Simulation summary

At the DFT (PBEsol) level, LiSrBi intermetallic (space group P4/nmm) shows a harmonic average of the effective mass of holes over crystal directions of 0.151 m_e, a polycrystalline shear modulus in the Voigt-Reuss-Hill approximation of 22.46 GPa, a modulus of elasticity (Hill average) of 54.61 GPa, an elastic stiffness coefficient c11 of 69.51 GPa and an elastic stiffness coefficient c12 of 12.30 GPa. At the r2SCAN meta-GGA level, BaCaAl4Se4Te4 (space group C222) shows a harmonic average of the effective mass of holes over crystal directions of 0.635 m_e. According to GAM, Rb2CdZn2O4 (rubidium cadmium zinc oxide) (space group C2/m) (remark: doubtful) has a harmonic average of the effective mass of holes over crystal directions of 1.735 m_e. According to EV93, a sheet of RhTeBr (space group P21/m) (1 layer) (remark: doubtful) has a harmonic average of the effective mass of holes over crystal directions of 0.883 m_e.